{"formula": "clean Si(001)-(2×1) surface", "case": "band of the skeletal bend at C bonded to four Si (mixed with the motion of the slab's own bonds; symmetric Si-C stretch of C bonded to four Si; one mode per cell) at the reacting site after the step SiH2Cl2(g) → SiHCl2* + H* (at the two atoms of one dimer (bare Si and bare C)), slab model with a cell area of 2.4 nm²", "xc": "rev-vdW-DF2", "remark": "the product may have lower forms", "vibrational frequency in the harmonic approximation [cm⁻¹]": 562}
{"formula": "α-cristobalite SiO2(101) with 4.9 NH2 per nm²", "case": "band of the N-C stretch of CH2 bonded to C and N (mixed with the N-C stretch of CH3 bonded to N; skeletal bend at Hf bonded to five N; 2 modes per cell) at the reacting site after the step N-H* + Hf(NEtMe)4 → N-Hf(NEtMe)3* + HNEtMe, 1.6 nm² cell", "xc": "PBEsol", "remark": "such values missed their lab check in r2SCAN+rVV10; one of several forms of this termination; the product may have lower forms", "ω_harm (intensity-weighted mean) [cm⁻¹]": 1163}